Computed values

the reaction PhEt* → cyclo[C(CH2CH2)CHCHCHCHCH]* + H* on Ru(10-15) (PhEt: ethylbenzene) was studied in rev-vdW-DF2, where its C–H distance in the transition state, breaking bond equals 1.49 angstrom, its magnitude of the imaginary frequency at the transition state in the rigid-slab approximation equals 916 cm⁻¹, its net charge on the adsorbate at the saddle point (Bader partitioning) equals -0.39 e and its ZPE(TS) − ZPE(reactant state) equals -0.13 eV.

Within rev-vdW-DF2, the reaction Rh(acac)(cod)* + O* → Rh(CH3C(O)CHC(CH2)O)(cod)* + OH* on Rh(111) (acac: acetylacetonate, cod: 1,5-cyclooctadiene) is found to have a C–H distance in the transition state, breaking bond of 1.44 angstrom, a d(H–O) at the transition state for the incipient bond of 1.18 angstrom, a magnitude of the imaginary frequency at the transition state in the rigid-slab approximation of 1158 cm⁻¹, a net charge on the adsorbate at the saddle point (Bader partitioning) of -0.87 e and a ZPE(TS) − ZPE(reactant state) of -0.14 eV.

Within rev-vdW-DF2, cyclo[CH(CH₂CH₃)CH₂CH₂CH₂CH₂CH₂]* + * → cyclo[C(CH₂CH₃)CH₂CH₂CH₂CH₂CH₂]* + H* over Mo(321) is found to have a C–H distance in the transition state, breaking bond of 1.48 angstrom, a magnitude of the imaginary frequency at the transition state in the rigid-slab approximation of 866 cm⁻¹, a net charge on the adsorbate at the saddle point (Bader partitioning) of -0.34 e and a ZPE(TS) − ZPE(reactant state) of -0.18 eV.

Within rev-vdW-DF2, the reaction CH₂CH(CH₂)O* + O* → CH₂CH(CH)O* + OH* on the Ir(111) surface is found to have a C–H distance in the transition state, breaking bond of 1.39 angstrom, a d(H–O) at the transition state for the incipient bond of 1.23 angstrom, a magnitude of the imaginary frequency at the transition state in the rigid-slab approximation of 1521 cm⁻¹, a net charge on the adsorbate at the saddle point (Bader partitioning) of -1.09 e and a ZPE(TS) − ZPE(reactant state) of -0.17 eV.